Simulation summary

DFT-PBEsol run on KCdSb (P4/nmm), -3% (001) biaxial strain finished: perpendicular strain ε_⊥ along the (001) normal = 2.550 %